rev-vdW-DF2//r2SCAN+rVV10 run on HfO2 (amorphous, 6.7 surface F per nm²), reaction [C4H9S]* + MoO2Cl2 → Cl* + [C4H9S]MoO2Cl at a full inhibitor layer of butanethiol (bound by BuSH + F* → C4H9S* + HF; 4.2 per nm²), 1.19 nm² supercell (remark: not checked against measurements; one patch of a glass that a learned potential made; the slab has a lower form) finished: ΔE, separated reactants → adsorbed products = -0.70 eV, reaction energy from the separated reactants to the separated products = 0.23 eV
optB88-vdW//r2SCAN+rVV10 run on bare TiN(100), reaction [C3H3N2]* + Ru(tmm)(CO)3 → [C3H3N2]Ru(tmm)(CO)2* + CO (Ru(tmm)(CO)3 = tricarbonyl(trimethylenemethane)ruthenium) at a full inhibitor layer of imidazole (bound by imidazole → C3H3N2* + ½ H2; 3.9 per nm²), less one molecule per cell,, 1.78 nm² cell (remark: not checked against measurements) finished: ΔE, separated reactants → adsorbed products = -0.66 eV, reaction energy from the separated reactants to the separated products = -0.75 eV
optB88-vdW//r2SCAN+rVV10 run on amorphous SiO2 film surface with an areal OH density of 4.1/nm², reaction O-H* + Hf(NMe2)4 → O-Hf(NMe2)3* + HNMe2 (Hf(NMe2)4 = tetrakis(dimethylamido)hafnium) at a full inhibitor layer of (dimethylamino)dimethyl(octyl)silane (bound by SiMe2(nOct)(NMe2) + H* → SiC10H23* + C2H7N; 2.8 per nm²), 1.45 nm² supercell (remark: not checked against measurements; one patch of a glass that a learned potential made; the slab has a lower form) finished: ΔE, separated reactants → adsorbed products = 1.46 eV
r2SCAN+rVV10 run on bare Cu(111) slab, reaction HfCpCl3 → Hf(C5H5)Cl2* + Cl* (HfCpCl3 = trichloro(cyclopentadienyl)hafnium) at a full inhibitor layer of acetic acid (bound by AcOH → C2H3O2* + ½ H2; 6.7 per nm²), 1.48 nm² supercell (remark: not checked against measurements; the inhibitors move aside, over an unknown barrier) finished: ΔE, separated reactants → adsorbed products = -0.94 eV